DFT results

Task: estimate the HISS result for a Si dangling bond (backed by three N) with P in place of the Si near the interface of SiO2 on Si3N4 (model 2) (z = 2.3 Å into amorphous Si3N4, with z = 0 at interface 1) (remark: one site in one model; shallow levels aren't counted; the defect moves or rebonds away from this site; its depth differs with its charge).
Answer: stable charge state q at E_F = E_V (amorphous Si3N4) 1 e and stable charge state with the Fermi level at the conduction band minimum of a-Si3N4 -2 e